First-principles data

Crystal  Symmetry  Case  Functional  Remark  Result  measured
Hf2NiCu3Ga2  P3m1  -  DFT-PBEsol  -  D(E) averaged from about 0.4 eV below to about 0.4 eV above EF 0.442 states/eV per atom  -
Cu2O  Cmcm  (100) surface, 11.0 Å film  r2SCAN+rVV10  -  electron affinity χ 4.37 eV  Cu2O (cuprite, Pn-3m): electron affinity = 3.3 eV (approximate)
Sr2Au3Ag  Cm, #8  -  MACE-MPA-0 (machine-learned potential)  -  formation energy from the elements -0.65 eV atom⁻¹  -
Mg2Ir3Sb(10-10) surface  P-3m1, #164  11.5 Å film  DFT-HSE06  -  calculated bandgap 0.00 eV  -
Au3In  Pm-3m, #221  -  DFT-r2SCAN  -  lattice constant a 4.192 Å  -
CuZn2Al(100) surface  Pmmn, #59  6.4 Å film  DFT-HSE06  doubtful: it includes the strain energy of another functional's geometry  surface energy σ 0.68 J m⁻²  -
Ti2Se3  P2_1/m, #11  neutral selenium monovacancy (3-fold site), 30-atom cell, Se-rich  AM05  doubtful: it includes the strain energy of another functional's geometry  E_form 3.30 eV  -
Nb2CN  P3m1, #156  neutral niobium monovacancy (site 2 of 4), 32-atom cell  PBEsol+DMFT  -  largest lasting magnetic moment of any d shell in the paramagnetic regime 0.104 Bohr magnetons; instantaneous d-shell moment (maximum over sites) 1.651 Bohr magnetons  -
TiHf4NbC6  P3m1, #156  -  DFT-HSE06  -  D(E) averaged from about 0.4 eV below to about 0.4 eV above EF 0.154 states/eV per atom  -
Ca2PdAu  P2_1/m, #11  -  DFT-PBEsol  -  bulk elastic modulus 54 GPa  -
V3Mn  Fm-3m, #225  -  OFR2  -  calculated bandgap 0.00 eV  -
Ta2Sn3Se10  P-1  -  r2SCAN+D3(BJ)  -  D(E) averaged from about 0.4 eV below to about 0.4 eV above EF 0.229 states/eV per atom  -